P-4m2 Si3Ge(112) [diamond structure (110)] on P-4m2 CdZnTe2(100) [zincblende (110)] / r²SCAN+rVV10 with HSE06 band edges / VBO (film − the substrate) 0.727 eV / CBO (film − the substrate) 0.0226 eV
Pm-3m Mg3NF3(100) on P63/mmc InSe(0001) / r²SCAN+rVV10 with HSE06 band edges / VBO (film − the substrate) -0.383 eV / CBO (film − the substrate) 3.98 eV